Mg4BeSe3Te2 in Imm2 was studied in HSE06, where its computed E_g^dir equals 2.811 eV.
Na2H2ClF3 in Pm (+4.5% (001) biaxial strain, out-of-plane dimension fixed) was studied in r2SCAN+rVV10, where its computed E_g^dir equals 5.298 eV.
Within HSE06, Cu3O in P-31m (at 6 GPa) (remark: doubtful) is found to have a computed E_g^dir of 0.856 eV.
Bi2ScO4Br in P4/mmm was studied in PBE0-1/3+SOC, where its computed E_g^dir equals 3.927 eV.
lithium calcium arsenide (LiCaAs) in P6_3/mmc (cell parameters taken from LiSrAs) was studied in HSE06, where its computed E_g^dir equals 1.735 eV.
Within GW (G₀W₀@r2SCAN), Al4S4BrClI2 in P1 is found to have a computed E_g^dir of 4.074 eV.
Zn2AgCuRb2Se4 in C2/m was studied in DD-r2SCANH, where its computed E_g^dir equals 3.362 eV.
Within evGW0@PBEsol, strontium tin telluride (Sr4SnTe5) in I4/mmm (uniaxial [001] strain of -0.75%) is found to have a computed E_g^dir of 1.281 eV.